Computed values

rev-vdW-DF2 gives the reaction MoH2(EtCp)2* + O* → MoH2(EtCp)* + cyclo[C(CH2CH3)(O)CHCHCHCH]* on Mo(110) (remark: the saddle is only one stage's, and another may be higher; the barrier may be too low, as DFT didn't follow the whole path; DFT didn't follow the whole path) a Mo–C distance in the transition state, breaking bond of 2.96 Å, a C-O bond length in the transition state (forming bond) of 1.51 Å, a magnitude of the imaginary vibrational wavenumber at the saddle point, slab kept rigid of 86 cm^-1, a net Bader charge of the adsorbate at the transition state of -2.21 e and a ZPVE correction to the forward barrier height of 0.01 eV.